DFT results

| compound | method | remark | refractive index n at λ = 1550 nm |
|---|---|---|---|
| amorphous Ge18Ga16Te66 | r²SCAN with HSE06's shift | a learned potential made the glass | 3.970 |
| a-Ge18As9Te73 | r²SCAN with HSE06's shift | a learned potential made the glass | 4.436 |